In2Cd3MgCa6 in I4mm, #107 by SevenNet-0 (machine-learned potential) → bulk modulus 30 GPa
MgNa2GeTe4 in I-42m, #121 by DFT-PBEsol → bulk modulus 24 GPa
Ga5Co2La in Immm, #71 by DFT-PBEsol → bulk modulus 101 GPa
HfTiZr6 in Cmmm by DFT-PBEsol → bulk modulus 97 GPa
B3P2N in P3m1 by DFT-PBEsol → bulk modulus 198 GPa
InGa2Sb3 in Imm2 by PET-OMAD-S (machine-learned potential) → bulk modulus 45 GPa
Sn7S3Se4 in R3m by PET-OMAD-S (machine-learned potential) → bulk modulus 55 GPa
Al2Ga4N3P3 in C222, #21 by DFT-PBEsol → bulk modulus 120 GPa
AlRh7 in Fm-3m, #225 by PET-MAD-S 1.6 (machine-learned potential) → bulk modulus 237 GPa
SnAuV4C2 in P-6m2, #187 by DFT-PBEsol → bulk modulus 191 GPa
AsSeI in P21/m, #11 by HSE06+D3(BJ) → bulk modulus 24 GPa
Zn4SSe2Te in P-4m2, #115 by DFT (r2SCAN) → bulk modulus 63 GPa
NiMoSi2 in P4/nmm, #129 by DFT (r2SCAN) → bulk modulus 207 GPa
Cu8RhNi in P2/m, #10 by hybrid DFT (HSE06) → bulk modulus 150 GPa
TaZrSi in Imma, #74 by PET-OMAD-S (machine-learned potential) → bulk modulus 149 GPa
WSi3C4 in Amm2 by GFN1-xTB (tight binding) → bulk modulus 191 GPa
PbInNaO4 in I-4, #82 by SevenNet-l3i5+D3(BJ) (machine-learned potential) → bulk modulus 30 GPa
Zn2SiGeSb4 in I-4 by PET-MAD-S 1.6 (machine-learned potential) → bulk modulus 52 GPa
Ga2Mn2La in I4/mmm, #139 by DFT-PBEsol (remark: not the ground state) → bulk modulus 85 GPa
HgCd2Be2Te5 in R3m, #160 by DFT-PBEsol → bulk modulus 46 GPa
AlTi4O2S in P-6m2, #187 by HSE12s → bulk modulus 188 GPa
BAl4As5 in I-4 by DFT-PBEsol → bulk modulus 81 GPa
Ga2Sr2Si2PN5 in P1, #1 by DFT-PBEsol → bulk modulus 131 GPa
Fe3Rh2 in I4/mmm, #139 by DFT-PBEsol → bulk modulus 205 GPa